Task: estimate the r2SCAN+rVV10 result for rhombohedral La$_8$AsSe$_3$S$_4$ (space group R-3m).
Answer: ρλ along the worst axis 28.8 ×10⁻¹⁶ Ω m²

Q: What does r²SCAN give for tetragonal YCo$_2$Sb$_2$ (space group I4/mmm)?
A: The ρλ along the worst axis is 22.6 ×10⁻¹⁶ Ω m² and the spin polarization P of the electric current is 39 %.

Task: estimate the r2SCAN+rVV10 result for monoclinic Ag$_2$GeSbTe$_4$ (space group P2/m).
Answer: ρλ along the worst axis 26.3 ×10⁻¹⁶ Ω m²

Q: What does r²SCAN give for rhombohedral Au$_6$Zn$_{12}$Sn (space group R-3m)?
A: The ρλ along the worst axis is 17.1 ×10⁻¹⁶ Ω m².